Computed values

Compound; Space group; Theory; Result
cubic NbW4Zr; F-43m; r²SCAN; "Zr 4d partial density of states at the Fermi level per eV per Zr atom 0.36; Nb 4d partial density of states at the Fermi level per eV per Nb atom 0.42; W 5d partial density of states at the Fermi level per eV per W atom 0.37"
BaSrMgP2; Cmc21; r2SCAN+rVV10; "average Bader volume per Ba atom 30.1 Å³; average Bader volume per Sr atom 19.5 Å³; average Bader volume per Mg atom 7.1 Å³; average Bader volume per P atom 42.3 Å³"
Y2FeB10; Pbam; r²SCAN; cell volume per atom 9.8 Å^3/atom
NaCaBiCl6; P-31c; r2SCAN+rVV10; "energy above the hull (EAH) 8 meV atom⁻¹; crystal binding energy relative to isolated atoms 3.48 eV/atom; density ρ 3.22 g/cc; formation energy per atom including spin-orbit coupling -1.903 eV/atom"